Compound & Space group & System & Theory & Remark & ΔEf [eV] \\
\hline
YCd₂BiO₆ & R3, #146 & neutral Cd vacancy (V(Cd)) (site 1 of 2), 40-site supercell, all Δμ = 0 relative to the elemental phases & LDA & doubtful: it includes the strain energy of another functional's geometry & 5.73 \\
Sr₅InGa₅ & P6̄m2, #187 & neutral native Sr interstitial (Srᵢ), 33-site supercell, all Δμ = 0 relative to the elemental phases & r²SCAN+SOC & doubtful: it includes the strain energy of another functional's geometry & 2.76 \\
Mg₂Pt₉Sb & P4/mmm, #123 & neutral Pt vacancy (V(Pt)) (site 2 of 4), 24-site supercell, all Δμ = 0 relative to the elemental phases & MACE-MPA-0 (machine-learned potential) & - & 1.41 \\
TaTi₃C₄ & Pm3̄m, #221 & neutral native C interstitial (Cᵢ), 32-site supercell, all Δμ = 0 relative to the elemental phases & PET-MAD-S 1.6 (machine-learned potential) & - & 3.38 \\
Rh₇Ni & Fm3̄m, #225 & neutral Ni vacancy (V(Ni)), 32-atom cell, Ni-rich growth conditions & LDA & doubtful: it includes the strain energy of another functional's geometry & 2.07 \\
LaIrZn & Pnma, #62 & neutral La vacancy (V(La)), 24-site supercell, all Δμ = 0 relative to the elemental phases & PBEsol & - & 4.02 \\
Cd4SSe2Te & Pma2 & neutral Te-on-Se antisite (site 1 of 2), 32-atom cell, from the pure elements & PBEsol & - & 0.49 \\
Hf₆C₅ & R3̄m, #166 & neutral native Hf interstitial (Hfᵢ), 33-atom cell, C-rich growth conditions & PBEsol & - & 4.55 \\
Ta₂CrC₃ & P3̄m1, #164 & neutral antisite Cr on the Ta sublattice (Cr(Ta)) (site 1 of 3), 48-site supercell, all Δμ = 0 relative to the elemental phases & HSE06 & doubtful: it includes the strain energy of another functional's geometry & 2.12 \\
tin carbide & P3m1, #156 & neutral native Sn interstitial (Snᵢ), 30-atom cell, C-rich growth conditions & PET-MAD-S 1.6 (machine-learned potential) & - & 6.03 \\
MgV₂ZrO₆ & R3, #146 & neutral interstitial F atom (Fᵢ), 40-site supercell, all Δμ = 0 relative to the elemental phases & r²SCAN+rVV10 & doubtful: the run may have ended in a false, metastable or unconverged electronic or spin state & -2.37 \\
mercury(II) molybdate & C2/c, #15 & neutral Hg vacancy (V(Hg)), 24-site supercell, all Δμ = 0 relative to the elemental phases & HSE06 & doubtful: it includes the strain energy of another functional's geometry & 4.46 \\
In₅AlN₅As & P1, #1 & neutral In vacancy (V(In)) (site 1 of 5), 24-site supercell, all Δμ = 0 relative to the elemental phases & PBEsol & doubtful: a missing or small moment may come from starting with too little spin, or none & 1.54 \\
Y₆ZnTe₂ & P6̄2m, #189 & neutral antisite Zn on the Te sublattice (Zn(Te)), 27-site supercell, all Δμ = 0 relative to the elemental phases & r²SCAN+SOC & - & 2.76 \\
Pb3SSe2 & C2/c & neutral Se interstitial, 36-atom cell, from the pure elements & SOGGA & doubtful: it includes the strain energy of another functional's geometry & 1.06 \\
Cu₃VSe₂Te₂ & Cmm2, #35 & neutral Cu vacancy (Vac(Cu)) (site 1 of 2), 32-site supercell, all Δμ = 0 relative to the elemental phases & r²SCAN+rVV10 & doubtful: it includes the strain energy of another functional's geometry & 0.96 \\
Na₄LiI₅ & R3̄m, #166 & neutral I vacancy (V(I)) (site 3 of 3), 30-site supercell, all Δμ = 0 relative to the elemental phases & HSE06 & - & 3.74 \\
La2Ir3AgGa4 & P-4m2 & neutral Ga vacancy (site 3 of 3), 30-atom cell, from the pure elements & SevenNet-l3i5 (machine-learned potential) & - & 1.21 \\
PtPd14Bi & Amm2 & neutral Pd vacancy (site 2 of 7), 32-atom cell, from the pure elements & r²SCAN+rVV10+SOC & doubtful: it includes the strain energy of another functional's geometry & 1.38 \\
ScCuSnS3 & Cmc21 & neutral Sn vacancy, 36-atom cell, from the pure elements & PBEsol & - & 1.24 \\
CuH3NCl & I213 & neutral H vacancy, 48-atom cell, from the pure elements & PBEsol & - & 1.63 \\
Sc₄GeTeSe₂ & P2/m, #10 & neutral Se vacancy (V(Se)) (site 2 of 2), 32-site supercell, all Δμ = 0 relative to the elemental phases & PBEsol & - & 3.99 \\
TiAu₂Sn & P4/mmm, #123 & neutral antisite Ti on the Sn sublattice (Ti(Sn)), 32-site supercell, all Δμ = 0 relative to the elemental phases & PBEsol & - & -0.11 \\
ZrTiZn₄ & F4̄3m, #216 & neutral Zr vacancy (V(Zr)), 24-site supercell, all Δμ = 0 relative to the elemental phases & r²SCAN+D3(BJ) & - & 3.17 \\